Calculated properties

Q: What does r2SCAN+rVV10 give for I41/a BaWO4(101) on Pnma GeS(100)?
A: The separation work is 0.331 J/m2, the minimum atom–atom distance between film and substrate is 2.92 Å and the dipole-induced potential shift at the interface is -0.557 eV.

Task: estimate the r2SCAN+rVV10 with HSE06 band edges result for the MgWO4(010) (P2/c)/CdTe(110) (F-43m) heterojunction.
Answer: VBO (MgWO4 − CdTe) -2.50 eV and CBO (MgWO4 − CdTe) 1.02 eV

Task: estimate the r2SCAN+rVV10 result for Zn(0001) on ZrO2(−111) (baddeleyite structure) (remark: this method failed a lab check: a work of adhesion's change between two substrates).
Answer: ideal work of separation (W_sep) 0.630 J/m2, work of adhesion Wad (at most 2γ_metal) 0.634 J/m2 and equilibrium contact angle 84.3 degrees

Task: estimate the r2SCAN+rVV10 result for Pt(100) (Fm-3m)/NbN(100) (Fm-3m).
Answer: separation work 3.80 J/m2, minimum atom–atom distance between film and substrate 2.37 Å and V_CPD 2.74 eV

Q: What does r2SCAN+rVV10 with HSE06 band edges give for the MgF2(110) (P4_2/mnm)/TmNiSb(110) (F-43m) heterojunction, lattice match 2 (remark: 4f levels left out)?
A: The VBO (MgF2 − TmNiSb) is -7.45 eV and the CBO (MgF2 − TmNiSb) is 1.80 eV.

Task: estimate the r2SCAN+rVV10 result for Al(110) (Fm-3m)/NbAu2(10-11) (P6/mmm).
Answer: separation work 2.94 J/m2, minimum atom–atom distance between film and substrate 2.40 Å and V_CPD -0.542 eV

Q: What does r2SCAN+rVV10 with HSE06 band edges give for NdHg(111) (Pm-3m)/HfO2(111) (Fm-3m) (remark: this method failed a lab check: a barrier's change between two metals on one substrate; 4f levels left out)?
A: The electron injection barrier is 0.734 eV and the hole injection barrier is 4.70 eV.

Q: What does r2SCAN+rVV10 with HSE06 band edges give for Pbca ZnSb(001) on Pnnm Bi2O2S(110)?
A: The VBO (ZnSb − Bi2O2S) is 1.87 eV and the CBO (ZnSb − Bi2O2S) is 1.19 eV.

Task: estimate the r2SCAN+rVV10 result for TiN(100) (Fm-3m)/SmSI(0001) (R-3m) (remark: this method failed a lab check: work of separation).
Answer: separation work 0.361 J/m2

Task: estimate the DFT-r2SCAN result for MnNi7As2 in I4/mmm.
Answer: modulus of rigidity 58 GPa and modulus of elasticity 157 GPa

Q: What does r2SCAN+rVV10 give for Y2C(0001) (R-3m)/Mo2N(001) (I4_1/amd)?
A: The separation work is 2.94 J/m2, the minimum atom–atom distance between film and substrate is 2.51 Å and the V_CPD is 0.326 eV.

Task: estimate the r2SCAN+rVV10 with HSE06 band edges result for Amm2 BaTiO3(010) on F-43m TiNiSn(110).
Answer: VBO (BaTiO3 − TiNiSn) -3.39 eV and CBO (BaTiO3 − TiNiSn) -0.466 eV

Task: estimate the r2SCAN+rVV10 with HSE06 band edges result for RuAl(100) (Pm-3m)/NiF2(100) (P4_2/mnm) (remark: this method failed a lab check: a barrier's change between two metals on one substrate).
Answer: electron injection barrier 2.05 eV and hole injection barrier 3.93 eV

Q: What does r2SCAN+rVV10 with HSE06 band edges give for the GaSb(110) (F-43m)/LaAlO3(11-20) (R-3c) heterojunction?
A: The VBO (GaSb − LaAlO3) is 3.86 eV and the CBO (GaSb − LaAlO3) is -0.767 eV.

Task: estimate the r2SCAN+rVV10 with HSE06 band edges result for Immm CsS(010) on P-3m1 ZrSe2(0001).
Answer: VBO (CsS − ZrSe2) 0.285 eV and CBO (CsS − ZrSe2) 2.14 eV

Task: estimate the r2SCAN+rVV10 with HSE06 band edges result for I4/mmm WSi2(001) on P63/mmc WS2(0001) (remark: this method failed a lab check: a barrier's change between two metals on one substrate).
Answer: electron injection barrier 0.744 eV and hole injection barrier 0.760 eV

Q: What does DFT-r2SCAN give for Be2Si2AsP3 in C2?
A: The average volume per atom is 17 Å³/atom.

Task: estimate the r2SCAN with hybrid band edges result for a 4H-SiC channel with a Hf0.5Ti0.5O1.71N0.19 dielectric (remark: a learned potential made the glass; this method failed a lab check: barrier for electrons).
Answer: conduction band offset (Hf0.5Ti0.5O1.71N0.19 relative to 4H-SiC) -0.273 eV

Task: estimate the r2SCAN+rVV10 result for Au(111) (Fm-3m)/CaNb2O6(100) (Pbcn).
Answer: minimum atom–atom distance between film and substrate 3.15 Å and dipole-induced potential shift at the interface 1.46 eV

Q: What does r2SCAN+rVV10 with HSE06 band edges give for the CuScS2(11-20) (P3m1)/SrTiO3(100) (Pm-3m) heterojunction?
A: The VBO (CuScS2 − SrTiO3) is 2.62 eV and the CBO (CuScS2 − SrTiO3) is 1.14 eV.

Task: estimate the r2SCAN+rVV10 with HSE06 band edges result for P21/c SrNb2O6(011) on Cmcm BaZnOS(010).
Answer: VBO (SrNb2O6 − BaZnOS) -1.14 eV and CBO (SrNb2O6 − BaZnOS) -0.00931 eV

Q: What does r2SCAN+rVV10 with HSE06 band edges give for the CaF2(110) (Fm-3m)/AlP(110) (F-43m) heterojunction?
A: The VBO (CaF2 − AlP) is -5.64 eV and the CBO (CaF2 − AlP) is 1.58 eV.

Task: estimate the r2SCAN+rVV10 with HSE06 band edges result for Ni2In3(01-11) (P-3m1)/InSb(100) (F-43m) (remark: this method failed a lab check: a barrier's change between two metals on one substrate).
Answer: electron injection barrier -0.0574 eV and hole injection barrier 0.146 eV

Task: estimate the r2SCAN+rVV10 result for TiAl(101) (P4/mmm)/KAgO(101) (I4/mmm).
Answer: minimum atom–atom distance between film and substrate 1.91 Å and dipole-induced potential shift at the interface 3.12 eV